free-standing (010) slab of polar orthorhombic (Pca21) ZrO₂ with 6 cation layers, c as the polar axis, 1 O removed from each side per 27 Å² cell, 2 F added for every O removed by r²SCAN+rVV10 (remark: not checked against measurements) => effective co-ordination number of cation layer 1, counting inwards from each face and averaging the two 5.75, effective co-ordination number of cation layer 2, counting inwards from each face and averaging the two 6.7, effective co-ordination number of cation layer 3, counting inwards from each face and averaging the two 6.8
free-standing (111) slab of polar orthorhombic (Pca21) Hf₀.₅Zr₀.₅O₂ with 5 cation layers, c as the polar axis, Hf layers alternating with Zr layers, 45 Å² surface cell with 1 H⁺ bound to the negative side and 1 OH⁻ to the positive side by r²SCAN+rVV10 (remark: not checked against measurements) => effective coordination number (ECoN) of cation layer 1 from the positive polar face 6.0, effective coordination number (ECoN) of cation layer 2 from the positive polar face 6.7, effective coordination number (ECoN) of cation layer 3 from the positive polar face 6.8, effective coordination number (ECoN) of cation layer 4 from the positive polar face 6.8, effective coordination number (ECoN) of cation layer 5 from the positive polar face 5.9
a free-standing (010) film of 6 cation layers cut from monoclinic (P21/c) HfO2, with 3 H2O taken up on each face per 26 Å² cell by r²SCAN+rVV10 (remark: not checked against measurements) => effective co-ordination number of cation layer 1, counting inwards from each face and averaging the two 6.8, effective co-ordination number of cation layer 2, counting inwards from each face and averaging the two 6.8, effective co-ordination number of cation layer 3, counting inwards from each face and averaging the two 6.8
free-standing α-Al₂O₃ in the corundum structure (R3̄c, (011̄2) slab, thickness = 10 cation layers), Miller indices referred to a 4.8 × 4.8 × 13.0 Å cell, clean surface by r²SCAN+rVV10 (remark: not checked against measurements) => effective co-ordination number of cation layer 1, counting inwards from each face and averaging the two 4.8, effective co-ordination number of cation layer 2, counting inwards from each face and averaging the two 5.8, effective co-ordination number of cation layer 3, counting inwards from each face and averaging the two 5.8, effective co-ordination number of cation layer 4, counting inwards from each face and averaging the two 5.8, effective co-ordination number of cation layer 5, counting inwards from each face and averaging the two 5.8
10-cation-layer unsupported (001) slab of anatase TiO₂ (space group I41/amd), before adsorption by r²SCAN+rVV10 (remark: not checked against measurements) => effective co-ordination number of cation layer 1, counting inwards from each face and averaging the two 4.2, effective co-ordination number of cation layer 2, counting inwards from each face and averaging the two 6.0, effective co-ordination number of cation layer 3, counting inwards from each face and averaging the two 6.0, effective co-ordination number of cation layer 4, counting inwards from each face and averaging the two 6.0, effective co-ordination number of cation layer 5, counting inwards from each face and averaging the two 6.0
unsupported (100) nanosheet of 8 cation layers taken from cubic rock-salt MgO (Fm-3m), (2×2) surface cell of 35 Å², 4 H₂O adsorbed per side by r²SCAN+rVV10 (remark: not checked against measurements) => effective co-ordination number of cation layer 1, counting inwards from each face and averaging the two 5.8, effective co-ordination number of cation layer 2, counting inwards from each face and averaging the two 5.9, effective co-ordination number of cation layer 3, counting inwards from each face and averaging the two 6.0, effective co-ordination number of cation layer 4, counting inwards from each face and averaging the two 6.0
C2/m β-Ga₂O₃ as a free-standing (010) film of 10 cation layers, HF adsorbed on both surfaces at 7 per 69 Å² each, indexed to lattice parameters 12.2, 3.0 and 5.8 Å by r²SCAN+rVV10 (remark: not checked against measurements) => effective co-ordination number of cation layer 1, counting inwards from each face and averaging the two 5.5, effective co-ordination number of cation layer 2, counting inwards from each face and averaging the two 4.9, effective co-ordination number of cation layer 3, counting inwards from each face and averaging the two 4.9, effective co-ordination number of cation layer 4, counting inwards from each face and averaging the two 4.9, effective co-ordination number of cation layer 5, counting inwards from each face and averaging the two 4.9